Simulation summary

| Compound | Symmetry | Functional | Bulk modulus [GPa] |
|---|---|---|---|
| TiSiS₄ | P-4m2 | PBE+D3(BJ) | 30 |
| Fe-Co-Ni compound FeCo₃Ni | R3m | MEAM (force field) | 198 |